At the r2SCAN level, CaYGa [Pnma] shows a nearest-neighbour Y–Ga distance of 2.97 Å and a nearest-neighbour Ca–Ga distance of 3.15 Å.